Calculated properties

NiAuIn₄ (space group P4/mmm); DFT-LDA; N(E) within ~0.4 eV of EF: 0.403 states/eV per atom
cinnabar-type cadmium telluride, Ni at the Cd position (NiCd), 1 in every 12 substituted; PBEsol+DMFT; largest screened d-shell local moment in the paramagnetic phase: 0.937 μ_B; largest equal-time local magnetic moment of any d shell: 1.069 μ_B
Al3PAsSb (space group C2221); GGA-PBEsol; computed direct band gap: 1.130 eV
SrIr₂In₂ (space group I4/mmm), Al at the In position (AlIn), 1 in every 10 substituted; GGA-PBEsol; substitution energy E_sub: -0.69 eV
SrCoGe2 (space group R-3m), neutral Sr vacancy, 32-atom cell, from the pure elements; GGA-PBEsol; energy of formation: 2.95 eV
Sc₅Sn₃ (space group P6₃/mcm), neutral vacancy on the Sn sublattice (VSn), 32-atom host supercell, Sn-rich regime; GGA-PBEsol; energy of formation: 3.55 eV
Mg₂NiS₃O (space group Amm2); r²SCAN; N(E) within ~0.4 eV of EF: 0.232 states/eV per atom; mixing energy relative to Mg₂NiO₄ and Mg₂NiS₄ in the Cmmm structure: 102.5 meV per atom
Cs₂HgF₄ (space group I4/mmm), (001)-oriented surface, t_film = 21.4 Å; DFT-LDA (remark: doubtful: it includes the strain energy of another functional's geometry); surface energy per unit area: 0.21 J/m2